rev-vdW-DF2//r2SCAN+rVV10 predicts that the reaction H2O(g) → O(surface) + H2(g) on initially bare Nb(110), after adsorbing 9.8 O per nm² (0.92 nm² cell) (remark: r2SCAN+rVV10 missed its lab check) has an average reaction energy from zero to this coverage of -2.31 eV. r2SCAN+rVV10 gives a neutral Ge atom on In's site in InN(10-10) surface without adsorbates (cell cross-section 1.61 nm² parallel to the surface) an average bond length between Ge in the outermost atomic layer and its host neighbors of 1.81 Å, a mean Ge–host bond length with Ge one atomic layer below the topmost layer of 1.89 Å, an avg. Ge-host bond length (Ge in atomic layer 3) of 1.90 Å, an average bond length between Ge and its host neighbors in the fourth atomic layer of 1.90 Å and a mean Ge-host bond distance (Ge in the 6th atomic layer) of 1.90 Å. hybrid DFT (HSE06) gives vanadium on Mo's site in free-standing monolayer MoSi2N4 (remark: a hybrid suits the metal reservoir poorly; not checked against measurements) a formation energy for q = 0, chemical potentials from bcc V and bcc Mo of -0.05 eV. hybrid DFT (HSE06) predicts that V_O near the a-Al2O3/bixbyite-In2O3(001) interface (0.1 Å into the bixbyite In2O3 from interface 2, at a site bonded to 1 Al + 2 In) (remark: one site in one model; a metastable level; this method missed its lab check) has a thermodynamic charge transition level ε(+1/0) above the valence-band maximum of bixbyite In2O3 of 2.51 eV, a transition level below conduction band of bixbyite In2O3 (+1/0) of 0.09 eV, a thermodynamic charge-state transition energy (+1/0) measured from the valence band top of amorphous Al2O3 of 2.04 eV and an E_CBM(a-Al2O3) − ε(+1/0) of 3.39 eV. r2SCAN molecular dynamics predicts that one impact of a neutral 25 eV Ar atom on rearranged form of amorphous Al2O3 with F (incident along the normal, aimed at a point 0.1 Å from the highest atom, which is F, on a line that passes 0.07 Å from F 1.3 Å above the top and 0.98 Å from Al at the top, slab at 0 K, depths below the host's highest atom, negative above it) (remark: one trajectory, not a mean; a learned potential made the glass) has a potential energy gain after 100.9 fs of 14.77 eV, a potential energy gain after 142.9 fs of 12.13 eV, a potential energy gain after 181.9 fs of 10.72 eV, a potential energy gain after 237.7 fs of 10.17 eV, a potential energy gain after 264.7 fs of 9.83 eV and a potential energy gain after 306.7 fs of 8.85 eV. PBEsol on HSE06 geometries predicts that N on O's site next to a vacancy of In in InGaZnO4 in P2/m (Ga and Zn ordered in rows, charge -1, spin 1/2, on the In site with 6 O at a mean 2.19 Å and the O site with 1 Ga and 3 In at a mean 2.15 Å, about C1 symmetry, nucleus: In with 5 O at 2.10 to 2.27 Å and 1 N at 2.23 Å, 2.23 Å from the atom with the most spin) (remark: this charge is never the stable one; the isotropic part lacks core polarization) has a ¹¹⁵In isotropic hyperfine constant of -119 MHz and an axial hyperfine parameter b for indium-115 (with A∥ = a + 2b) of 3.57 MHz. hybrid DFT (HSE06) gives a vanadium dopant on an aluminum site in B3 aluminum phosphide (remark: this method missed its lab check on levels) a ZPL position for hole capture by a center of charge -1 of 2.05 eV, a Franck-Condon shift d_FC for capture of a hole by a center of charge -1 of 0.22 eV, an avg. phonon energy (h⁺ capture at q = -1) of 44 meV, a HR factor S, lower limit (h⁺ capture, charge state -1) of 5.1, a classical energy barrier for hole capture by multiphonon emission at charge -1 of 3.78 eV and a luminescence band maximum for radiative capture of a hole by the defect with charge -1 of 1.83 eV. PBEsol on HSE06 geometries predicts that the vacancy-zirconium pair (VAl–ZrAl) in AlN (aluminum nitride) (charge -1, spin 1/2, about C1 symmetry, nucleus: Al with 4 N at 1.87 to 1.90 Å, 1.87 Å from the atom with the most spin) (remark: the sign means little, as η is near 1) has a ²⁷Al nuclear quadrupole coupling constant (NQCC) of 3.70 MHz.